Calculations on monoclinic ClKO2S (space group P21, #4) with r²SCAN yield a number of electrons in occupied 2p states per O atom of 4.8 and an occupied O 2p band centre relative to the VBM of -3.26 eV.

Calculations on trigonal Ba3CaO6Pb2 (space group P-3m1, #164) with r²SCAN yield a number of electrons in occupied 5p states per Ba atom of 5.9, an occupied Ba 5p band centre relative to the VBM of -11.33 eV, a number of electrons in occupied 6s states per Pb atom of 1.5, an occupied Pb 6s band centre relative to the VBM of -6.05 eV, a number of electrons in occupied 6p states per Pb atom of 1.5 and an occupied Pb 6p band centre relative to the VBM of -2.00 eV.

Calculations on Ru2ZnSb (space group Fm-3m) with r²SCAN yield a number of electrons in occupied 5p states per Sb atom of 3.2 and a centre of gravity of the occupied Sb 5p states with respect to the Fermi energy of -5.00 eV.

With r²SCAN+rVV10, we obtain for rhombohedral CCs2I18Zr7 (space group R-3, #148) a number of electrons in occupied 5p states per Cs atom of 6.0, an occupied Cs 5p band centre relative to the VBM of -9.58 eV, a number of electrons in occupied 4d states per Zr atom of 2.9, an occupied Zr 4d band centre relative to the VBM of -3.30 eV, a number of electrons in occupied 2p states per C atom of 3.2 and an occupied C 2p band centre relative to the VBM of -4.17 eV.

With r²SCAN, we obtain for tetragonal Al5MnNiZr (space group I4mm, #107) a number of electrons in occupied 3p states per Al atom of 2.2 and a centre of gravity of the occupied Al 3p states with respect to the Fermi energy of -3.91 eV.

Calculations on C12H9Cl4N2O2 (space group P-1) with r²SCAN+rVV10 yield a number of electrons in occupied 2p states per C atom of 2.4, an occupied C 2p band centre relative to the VBM of -6.14 eV, a number of electrons in occupied 1s states per H atom of 0.6, an occupied H 1s band centre relative to the VBM of -6.94 eV, a number of electrons in occupied 2p states per O atom of 4.6 and an occupied O 2p band centre relative to the VBM of -3.94 eV.

With r²SCAN, we obtain for Fe2MnGe (space group F-43m) a number of electrons in occupied 3d states per Fe atom of 6.8, a centre of gravity of the occupied Fe 3d states with respect to the Fermi energy of -2.61 eV, a number of electrons in occupied 3d states per Mn atom of 5.8, a centre of gravity of the occupied Mn 3d states with respect to the Fermi energy of -2.83 eV, a number of electrons in occupied 4s states per Ge atom of 1.5 and a centre of gravity of the occupied Ge 4s states with respect to the Fermi energy of -10.18 eV.

With r²SCAN, we obtain for orthorhombic CsO6TeU (space group Imma, #74) a number of electrons in occupied 5s states per Te atom of 0.6, an occupied Te 5s band centre relative to the VBM of -10.96 eV, a number of electrons in occupied 5p states per Te atom of 1.2, an occupied Te 5p band centre relative to the VBM of -7.01 eV, a number of electrons in occupied 2p states per O atom of 4.8 and an occupied O 2p band centre relative to the VBM of -3.81 eV.

Calculations on fcc In with r²SCAN yield a number of electrons in occupied 5s states per In atom of 1.3, a centre of gravity of the occupied In 5s states with respect to the Fermi energy of -4.49 eV, a number of electrons in occupied 5p states per In atom of 1.7 and a centre of gravity of the occupied In 5p states with respect to the Fermi energy of -3.68 eV.

With r²SCAN, we obtain for LiPt (space group P-6m2) a number of electrons in occupied 5d states per Pt atom of 9.2 and a centre of gravity of the occupied Pt 5d states with respect to the Fermi energy of -3.37 eV.

Calculations on trigonal DyK3O9Os2 (space group P-3m1, #164) with r²SCAN yield a number of electrons in occupied 2p states per O atom of 4.9 and a centre of gravity of the occupied O 2p states with respect to the Fermi energy of -3.92 eV.

With r²SCAN, we obtain for triclinic Sr2B5O9(OH)·H2O (space group P1, #1) a number of electrons in occupied 1s states per H atom of 0.3, an occupied H 1s band centre relative to the VBM of -5.95 eV, a number of electrons in occupied 2p states per B atom of 1.1, an occupied B 2p band centre relative to the VBM of -5.09 eV, a number of electrons in occupied 2p states per O atom of 5.0 and an occupied O 2p band centre relative to the VBM of -2.80 eV.